| Crystal | Space group | Method | Formation energy [eV/atom] |
|---|---|---|---|
| K3RuO3 | Cmcm | r²SCAN | -1.36 |
| LuYMgHg | F-43m | r²SCAN | -0.29 |